Calculated properties

transition-state theory on r²SCAN+rVV10 predicts that the reaction O-H* + Ru(dmpd)2 → O-Ru(dmpd)* + Hdmpd (Ru(dmpd)2 = bis(2,4-dimethylpentadienyl)ruthenium) at a full inhibitor layer of acetic acid (bound by AcOH + OH* → C2H3O2* + H2O; 3.4 per nm²) on amorphous SiO2 with 4.1 OH per nm² (1.45 nm² cell, gas at 10 Pa) (remark: not checked against measurements; from a constrained structure, not a true saddle; one patch of a glass that a learned potential made; the slab has a lower form; with estimated vibrations) has a base-10 logarithm of the per-site net rate in s⁻¹ at 150 °C, assuming no competing reactions of -11.5, a base-10 logarithm of the per-site net rate in s⁻¹ at 250 °C, assuming no competing reactions of -9.6 and a base-10 logarithm of the per-site net rate in s⁻¹ at 350 °C, assuming no competing reactions of -8.3.

transition-state theory on ωB97M-V//r²SCAN+rVV10 gives the reaction C4H4N* + H2O → pyrrole + OH* at a full inhibitor layer of pyrrole (bound by pyrrole + OH* → C4H4N* + H2O; 3.3 per nm²) on a-HfO2 (6.7 OH/nm²) (surface cell area 1.19 nm², p = 10 Pa) (remark: r2SCAN+rVV10 missed its lab check on layers' densities and losses; a higher saddle may lie on the way; one patch of a glass that a learned potential made) an Arrhenius parameter Ea for the rate constant from the adsorbed state at 250 °C of 0.75 eV, a log10 of the forward rate constant from the adsorbed state (s⁻¹) at 250 °C of 4.9, a log10(k_rev/s⁻¹) at 250 °C of 4.0 and a log10 of the reaction probability per surface collision at 250 °C of -2.0.

HSE06 predicts that the C–vacancy pair in diamond cubic elemental silicon (charge -1, spin 1/2, about Cs symmetry, nucleus: Si with 4 Si at 2.35 to 2.36 Å, 5.88 Å from the atom with the most spin) (remark: the isotropic part lacks core polarization) has a ²⁹Si isotropic hyperfine coupling constant of -13.0 MHz and an anisotropic HF interaction constant b for ²⁹Si (defined by A∥ = a + 2b) of -1.91 MHz.

ωB97M-V/C-PCM//B3LYP-D4 predicts that the aqueous cleavage of the Si-Si bond of SiF-Si under the dimer of a nine-atom cage cut from Si(100) and capped with H (a cluster model of silicon) by HF (3 additional explicit water molecules, 1 M etchant, associative mechanism) (remark: this method missed its lab check) has a largest free energy barrier at 25 °C measured from the reactants or any preceding minimum of 96.7 kJ/mol and a log10 of the pseudo-first-order Eyring rate constant per bond in s⁻¹ at 25 °C and 1 mol/L etchant of -4.1.

ωB97M-V//ωB97X-D3(BJ) gives the gas-phase dissociative electron attachment e⁻ + CH2Ph → Ph + CH2⁻ (parent molecule: benzyl radical) (remark: not checked against measurements) a thermodynamic threshold (T = 0 K) of 4.65 eV.

PBE0-D3(BJ)//ωB97X-D3(BJ) gives the reaction TiF2(NH2)(g) + e⁻ → TiF(NH2)⁻(g) + F(g) (remark: not checked against measurements) a thermodynamic threshold (T = 0 K) of 5.82 eV.

r²SCAN-D4//ωB97X-D3(BJ) predicts that the gas-phase dissociative electron attachment e⁻ + TMDSO → CH3SiHOSiH(CH3)2 + CH3⁻ (parent molecule: 1,1,3,3-tetramethyldisiloxane) (remark: not checked against measurements) has a thermodynamic threshold (T = 0 K) of 3.78 eV.

r²SCAN+rVV10 on rescaled r²SCAN geometries gives one oxygen atom captured by a single vacancy in cubic Pd (palladium) [Fm-3m] (O coordinated by 3 Pd, vacancy formation energy included, O from H2O releasing H2) (remark: not checked against measurements; run without spin, though r2SCAN would give the crystal moments) a solution energy without ZPE correction of 3.48 eV and an E_sol incl. r2SCAN ZPE of 3.25 eV.

PBE0-D3(BJ)//ωB97X-D3(BJ) gives gaseous AuI (name: gold monoiodide) (remark: not checked against measurements; probably a little low, as the bonds to iodine come out too short) a VEA of 1.94 eV and a vertical detachment energy (VDE) of the anion of 2.18 eV.

RPBE ΔSCF on r²SCAN+rVV10 geometries gives a C atom (bonded to H and 2 C, and to Ir of the surface; C-C 1.42 to 1.47 Å, C-surface Ir 2.30 Å; one of 2 alike) of intact adsorbed benzene on Ir(111), with a quarter layer of O in fcc hollows (2×2) (coverage 0.98 per nm²) (remark: not checked against measurements; a bond of the surface opens) a core-level C 1s binding-energy shift (relative to C bonded to H and 2 C in gaseous C6H6, after adding the adsorbate-free surface's work function) of -0.46 eV.

HSE06 (partly with r²SCAN force constants) + T-matrix and Boltzmann transport predicts that Ru on Ga's site in zinc-blende GaAs [F-43m] (charge +1, no free-carrier scattering, 1e20 defects/cm³) (remark: the same calculation in r2SCAN missed its lab check on dopants that give free carriers; the defect's scattering is probably a little low; from a small supercell, whose images affect the defect strongly) has a lattice thermal conductivity at 300 K with a boundary scattering length of 20 nm of 6.48 W m-1 K-1, a lattice thermal conductivity at 300 K with a boundary scattering length of 100 nm of 14.2 W m-1 K-1 and a lattice thermal conductivity at 300 K with a boundary scattering length of 1000 nm of 27.0 W m-1 K-1.

BEEF-vdW on rescaled rev-vdW-DF2 geometries predicts that the IrAl(110) slab with one Ge atom substituted at the Al site 4.4 Å below its Al/Ir-terminated surface (remark: the same calculation in rev-vdW-DF2 missed its lab check on pure metals) has a ΔE_sub (Ge from Ge(s), Al to Al(s)) of 2.14 eV.

ωB97M-V/SMD//B3LYP-D4 gives the aqueous cleavage of the Si-O bond of Si(OH)F2-OSi(OH)3 (a cluster model of SiO2) by HF2⁻ (3 further explicit waters, etchant at 1 mol/L, associative path) (remark: this method missed its lab check) an E_elec(RC) rel. to isolated reactants of -78.4 kJ/mol, a ΔEel(separated reactants → TS1, Si–F formation + H transfer) of -61.5 kJ/mol, an electronic energy of intermediate 1 (adduct) referenced to the infinitely separated reactants of -99.0 kJ/mol, an electronic energy of the second transition state relative to the separated reactants (Si-F forms and H transfer) of -55.2 kJ/mol, an electronic energy of the adduct intermediate IM2 with respect to the separated reactants of -85.2 kJ/mol and an E_elec(TS3, H transfer) − ΣE_elec(isolated reactants) of -85.4 kJ/mol.

ωB97M-V//ωB97X-D3(BJ) predicts that the gas-phase dissociation InCl2(dmp)⁺ → InCl2 + dmp⁺ (rearranged) (dmp: 3-dimethylaminopropyl) (remark: not checked against measurements) has an energy of dissociation at 0 K of 0.15 eV.

ωB97X-D3(BJ) gives gaseous Ni(PF3)3⁺ (doublet, cation of: tris(trifluorophosphine)nickel) a net Hirshfeld charge on the Ni atom of 0.06 e, a least positive Hirshfeld charge on one trifluorophosphine ligand of 0.29 e, a most positive Hirshfeld charge on one trifluorophosphine ligand of 0.33 e, a Hirshfeld Nα − Nβ for the Ni atom of 0.87 and a Hirshfeld spin population on each trifluorophosphine ligand of 0.04.

scalar-relativistic r²SCAN predicts that a free pair of neutral tantalum and gold atoms (lowest electronic state identified) has an energy gap between the two lowest electronic configurations found at 1 Å of 0.09 eV, an energy gap between the two lowest electronic configurations found at 1.1 Å of 0.08 eV, an energy gap between the two lowest electronic configurations found at 1.2 Å of 0.02 eV, an energy gap between the two lowest electronic configurations found at 1.3 Å of 0.32 eV, an energy gap between the two lowest electronic configurations found at 1.4 Å of 0.63 eV and an energy gap between the two lowest electronic configurations found at 1.5 Å of 0.39 eV.